a-InGaO (In:Ga = 1:2), 13 non-hydroxyl O atoms (those within 4 Å of the defect) at interstitial H (charge +1; as a hydroxyl; nearest metals Ga at 2.2 Å, Ga at 2.4 Å, Ga at 2.7 Å, Ga at 2.7 Å and Ga at 2.8 Å) | r²SCAN (remark: not checked against measurements; a learned potential made the glass; includes a lasting rearrangement of the glass; without the cell's charged background, about 0.2 eV higher per unit of positive charge) | mean O 1s binding energy shift in the initial-state approximation, relative to the same atoms without the defect 0.08 eV
a-InZnO (In:Zn = 1:1), 11 non-hydroxyl O atoms (those within 4 Å of the defect) at interstitial H (charge +1; as a hydroxyl; nearest metals Zn at 2.3 Å, Zn at 2.3 Å, Zn at 2.6 Å, In at 2.6 Å and In at 2.8 Å) | r²SCAN (remark: not checked against measurements; a learned potential made the glass; without the cell's charged background, about 0.2 eV higher per unit of positive charge) | mean O 1s binding energy shift in the initial-state approximation, relative to the same atoms without the defect 0.04 eV
a-InZnO (In:Zn = 1:5), 12 non-hydroxyl O atoms (those within 4 Å of the defect) at interstitial H (charge -1; as a hydroxyl; nearest metals Zn at 2.3 Å, Zn at 2.5 Å, Zn at 2.5 Å, Zn at 2.5 Å and In at 2.8 Å) | r²SCAN (remark: not checked against measurements; a learned potential made the glass; it may ionize in a larger cell; metals trap two of the electrons, and in HSE06 such forms are almost never as stable as charge +1; includes a lasting rearrangement of the glass; without the cell's charged background, about 0.2 eV higher per unit of positive charge) | mean O 1s binding energy shift in the initial-state approximation, relative to the same atoms without the defect -0.19 eV
a-InZnO (In:Zn = 5:1), 17 O atoms (those within 4 Å of the defect) at an O vacancy holding two H (charge 0; as two H on metals; the missing O was bonded to 2 In and 1 Zn; nearest metals Zn at 2.0 Å, In at 2.2 Å, In at 2.5 Å, Zn at 2.7 Å and In at 3.5 Å) | r²SCAN (remark: not checked against measurements; a learned potential made the glass; includes a lasting rearrangement of the glass) | mean O 1s binding energy shift in the initial-state approximation, relative to the same atoms without the defect -0.01 eV
amorphous In-Ga-Zn oxide (In:Ga:Zn = 5:1:3), 13 O atoms (those within 4 Å of the defect) at an O vacancy holding one H (charge +1; as H on metal; the missing O was bonded to 2 In and 2 Zn; nearest metals In at 1.9 Å, Zn at 2.0 Å, Zn at 2.4 Å, In at 2.6 Å and Ga at 3.5 Å) | r²SCAN (remark: not checked against measurements; a learned potential made the glass; without the cell's charged background, about 0.2 eV higher per unit of positive charge) | mean O 1s binding energy shift in the initial-state approximation, relative to the same atoms without the defect 0.07 eV
a-InGaO (In:Ga = 1:1), 12 O atoms (those within 4 Å of the defect) at interstitial H (charge -1; as H on metal; nearest metals Ga at 1.5 Å, In at 2.3 Å, Ga at 3.2 Å, In at 3.3 Å and Ga at 3.3 Å) | r²SCAN (remark: not checked against measurements; a learned potential made the glass; usually not the lowest form at this charge; without the cell's charged background, about 0.2 eV higher per unit of positive charge) | mean O 1s binding energy shift in the initial-state approximation, relative to the same atoms without the defect -0.09 eV
amorphous Ga-Zn oxide (Ga:Zn = 2:1), 12 O atoms (those within 4 Å of the defect) at interstitial H (charge -1; as H on metal; nearest metals Ga at 1.6 Å, Zn at 2.1 Å, Zn at 2.8 Å, Ga at 2.9 Å and Zn at 3.5 Å) | r²SCAN (remark: not checked against measurements; a learned potential made the glass; usually not the lowest form at this charge; includes a lasting rearrangement of the glass; without the cell's charged background, about 0.2 eV higher per unit of positive charge) | mean O 1s binding energy shift in the initial-state approximation, relative to the same atoms without the defect -0.15 eV
In-Ga-Zn oxide (amorphous, 1:4:1 metal atomic ratio), 19 O atoms (those within 4 Å of the defect) at an O vacancy with one H 2.6 Å away (charge -1; as H on metal; the missing O was bonded to 1 In and 2 Ga; the metals nearest to the vacant site are Ga at 1.4 Å, In at 1.9 Å, Ga at 2.1 Å, Zn at 3.1 Å and Ga at 3.4 Å) | r²SCAN (remark: not checked against measurements; a learned potential made the glass; metals trap two of the electrons, and in HSE06 such forms are almost never as stable as charge +1; without the cell's charged background, about 0.2 eV higher per unit of positive charge) | mean O 1s binding energy shift in the initial-state approximation, relative to the same atoms without the defect -0.12 eV
a-InZnO (In:Zn = 1:3), 9 O atoms (those within 4 Å of the defect) at an O vacancy (charge +2; the missing O was bonded to 2 In and 2 Zn; nearest metals Zn at 2.1 Å, Zn at 2.5 Å, In at 2.5 Å, Zn at 2.9 Å and In at 2.9 Å) | r²SCAN (remark: not checked against measurements; a learned potential made the glass; includes a lasting rearrangement of the glass; without the cell's charged background, about 0.2 eV higher per unit of positive charge) | mean O 1s binding energy shift in the initial-state approximation, relative to the same atoms without the defect 0.19 eV
In-Ga-Zn oxide (amorphous, 1:3:2 metal atomic ratio), 13 non-hydroxyl O atoms (those within 4 Å of the defect) at interstitial H (charge +1; as a hydroxyl; nearest metals Ga at 2.4 Å, Zn at 2.6 Å, In at 3.0 Å, Ga at 3.1 Å and Zn at 3.3 Å) | r²SCAN (remark: not checked against measurements; a learned potential made the glass; without the cell's charged background, about 0.2 eV higher per unit of positive charge) | mean O 1s binding energy shift in the initial-state approximation, relative to the same atoms without the defect 0.11 eV
a-InGaO (In:Ga = 1:5), 14 O atoms (those within 4 Å of the defect) at an O vacancy (charge 0; the missing O was bonded to 1 In and 2 Ga; nearest metals Ga at 1.6 Å, Ga at 2.1 Å, In at 2.2 Å, Ga at 3.0 Å and Ga at 3.3 Å) | r²SCAN (remark: not checked against measurements; a learned potential made the glass) | mean O 1s binding energy shift in the initial-state approximation, relative to the same atoms without the defect -0.01 eV
a-GaZnO (Ga:Zn = 1:1), 13 non-hydroxyl O atoms (those within 4 Å of the defect) at interstitial H (charge -1; as a hydroxyl; nearest metals Zn at 2.4 Å, Ga at 2.5 Å, Ga at 2.6 Å, Zn at 2.7 Å and Ga at 3.0 Å) | r²SCAN (remark: not checked against measurements; a learned potential made the glass; metals trap two of the electrons; includes a lasting rearrangement of the glass; without the cell's charged background, about 0.2 eV higher per unit of positive charge) | mean O 1s binding energy shift in the initial-state approximation, relative to the same atoms without the defect -0.10 eV